Simulation summary

Σ9(11 11 -1)/(-1-11)[1-10] asymmetric tilt grain boundary of fcc iridium by DFT-r2SCAN (remark: not checked against measurements) => ideal work of separation 4.24 J/m2
bcc W Σ3[1-10](55-1)/(117) ATGB by RPBE (remark: not checked against measurements) => ideal work of separation 5.14 J/m2